Computed values

Mn2AuN (R-3m), (11-20) surface, 4.3 Å film by PBEsol+SOC (remark: doubtful) -> work function φ 4.42 eV
CaAg2In (1 1 0) surface (Fm-3m), 4.9 Å film by HSEsol (remark: doubtful) -> work function φ 3.14 eV
TiTa2Nb6 (0 0 1) surface (C2/m), 15.1 Å film by r2SCAN -> work function φ 3.89 eV
Nb3Pd (0 1 0) surface (Cmmm), 6.6 Å film by HSE12s -> work function φ 4.45 eV
CuInSn (11-20) surface (R-3m), 4.5 Å film by MS0 -> work function φ 4.18 eV
U2Co2Al (1 0 0) surface (P4/mbm), 10.5 Å film by GAM (remark: doubtful) -> work function φ 2.96 eV
RuS, sheet by r2SCAN (remark: doubtful) -> work function φ 4.76 eV
Zr2PdSe6 (C2/m), (001) surface, 10.1 Å film by r2SCAN -> work function φ 6.34 eV
Pt3In (0001) surface (P63/mmc), 11.5 Å film by HSE06 -> work function φ 5.15 eV
CsMo3Te3, (10-10) film, about 9 Å thick, with Rb for the outermost Cs by PBEsol (remark: doubtful) -> work function φ 3.02 eV
Ti3AgTe6 (R-3), (11-20) surface, 6.6 Å film by r2SCAN -> work function φ 4.81 eV
LaZnSi (1 1 0) surface (I41md), 7.5 Å film by HISS -> work function φ 3.43 eV
Y5CS5 (C2/m), (010) surface, 8.1 Å film by r²SCAN+SOC -> work function φ 2.88 eV
BaCo2Ge2 (1 0 0) surface (I4/mmm), 4.0 Å film by MS0 (remark: doubtful) -> work function φ 4.39 eV
Hf5N4 (1 0 0) surface (I4/m), 7.1 Å film by r2SCAN -> work function φ 2.68 eV
Y2NiGe6 (0 1 0) surface (Amm2), 4.0 Å film by HSE06 -> work function φ 4.54 eV
Zr5MoRh4 (1 0 1) surface (P4/mmm), 12.9 Å film by r2SCAN -> work function φ 3.92 eV
Fe5AlSi4 (1 0 1) surface (P4/mmm), 10.8 Å film by PBEsol -> work function φ 4.48 eV
MnRh3Ga2 (11-20) surface (P-3m1), 6.3 Å film by r2SCAN -> work function φ 4.66 eV
WCrFeAl (1 1 0) surface (F-43m), 4.1 Å film by HSEsol (remark: doubtful) -> work function φ 5.03 eV
ScNi2B2C, (100) film, about 8 Å thick (on the ordered crystal's own axes), with Pd for the outermost Ni by WC -> work function φ 4.54 eV
KCoCl3, (10-10) film, about 12 Å thick (on the ordered crystal's own axes), with Rb for the outermost K by PBEsol -> work function φ 4.43 eV
Zr2CrN3 (0 0 1) surface (Immm), 9.3 Å film by LDA -> work function φ 3.34 eV
Au6Ag2In (1 0 0) surface (C2/m), 8.7 Å film by HSE06 (remark: doubtful) -> work function φ 4.63 eV
Fe2Co2Ge, (0001) film, about 12 Å thick (on the ordered crystal's own axes), with Ni for the outermost Fe by HSE06 (remark: doubtful) -> work function φ 4.10 eV
Ti2Ta2Ru3Cu (R3m), (11-20) surface, 4.4 Å film by PBEsol -> work function φ 4.36 eV
Hf2PtAu (P21/m), (100) surface, 10.2 Å film by r2SCAN -> work function φ 3.89 eV
Sc2Cu2Sn (1 0 0) surface (P4/mbm), 7.1 Å film by r2SCAN -> work function φ 3.54 eV
MgYScAl (F-43m), (110) surface, 5.0 Å film by vdW-DF3-opt2 -> work function φ 3.67 eV
TaCuGe (0 0 1) surface (Pnma), 14.7 Å film by r²SCAN+SOC -> work function φ 4.28 eV
Pd5Sn (0 1 0) surface (Cmmm), 11.4 Å film by LDA -> work function φ 5.32 eV
hexagonal TaB2 (10-11) surface, 16.6 Å film by HISS -> work function φ 4.42 eV; vs experiment: TaB2 (P6/mmm): work function 4.09 eV (298 K)